- Fe3Zn5 intermetallic (Cmmm), (110) facet: DFT (r2SCAN) WF 4.5 eV
- molybdenum manganese boride (MoMn2B4) (Immm), (013) facet: DFT (r2SCAN) WF 4.0 eV
- MgCoGa intermetallic (Imma), (011) facet: DFT (PBEsol) WF 3.3 eV
- Ca2BiMnO6 (P21/c), (011) surface: DFT (r2SCAN) WF 3.8 eV
- ErCo3Ga2 intermetallic (P6/mmm), (20-21) facet: DFT (r2SCAN) WF 4.3 eV
- Au7Tl2 intermetallic (R-3m), (0001) facet: DFT (r2SCAN) WF 4.1 eV
- lanthanum platinum copper germanide (LaPtCuGe2) (P4/nmm), (100) facet: DFT (r2SCAN) WF 4.1 eV
- PaPd2Sn intermetallic (Fm-3m), (111) facet: DFT (r2SCAN) WF 4.4 eV
- Mn2VGa intermetallic (Fm-3m), (331) facet: DFT (r2SCAN) WF 3.9 eV
- hafnium manganese germanide (Hf2Mn3Ge) (P63/mmc), (10-12) facet: DFT (r2SCAN) WF 3.5 eV
- gadolinium magnesium antimonide (GdMg5Sb4) (P-3m1), (10-12) facet: DFT (r2SCAN) WF 2.9 eV
- Cu2Au5 intermetallic (C2/c), (001) facet: DFT (r2SCAN) WF 5.0 eV
- titanium nickel germanide (Ti4Ni4Ge7) (I4/mmm), (100) facet, spin-paired calculation: DFT (r2SCAN) WF 4.8 eV
- Fe7Co2 (P-3m1), (01-13) surface: DFT (r2SCAN) WF 4.9 eV
- strontium palladium phosphide (SrPd3P2) (C2/m), (31-2) facet: DFT (r2SCAN) WF 3.8 eV
- La2Ni2Ge (Immm), (010) surface, no spin: DFT (r2SCAN) WF 3.4 eV